First-principles data

tetragonal strontium stannate, 6 GPa | r2SCAN0 | strong-absorption edge at α = 10 × 10⁴ cm⁻¹: 6.162 eV | reflectance at 589 nm: 8.428 % | refractive index n (λ = 589 nm): 1.818 | imaginary part of the refractive index at 589 nm: 0.000 | refractive index n (λ = 193 nm): 2.096 | imaginary part of the refractive index at 193 nm: 0.196
2H-tungsten ditelluride, uniaxial [11-20] strain of +1.5%, laterally clamped | rev-vdW-DF2 (remark: doubtful) | strong-absorption edge at α = 10 × 10⁴ cm⁻¹: 1.358 eV
Ag2 Mn1 O6 Se1 [#146], at the lattice parameters of Ag$_2$MnTeO$_6$ | r²SCAN | strong-absorption edge at α = 10 × 10⁴ cm⁻¹: 1.673 eV | reflectance at 589 nm: 29.69 % | refractive index n (λ = 589 nm): 2.936 | imaginary part of the refractive index at 589 nm: 1.100 | refractive index n (λ = 193 nm): 1.671 | imaginary part of the refractive index at 193 nm: 0.846
C3 In1 N6 Sc1 [#8] | r²SCAN | strong-absorption edge at α = 10 × 10⁴ cm⁻¹: 3.312 eV | reflectance at 589 nm: 18.72 % | refractive index n (λ = 589 nm): 2.526 | imaginary part of the refractive index at 589 nm: 0.001 | refractive index n (λ = 193 nm): 1.995 | imaginary part of the refractive index at 193 nm: 0.998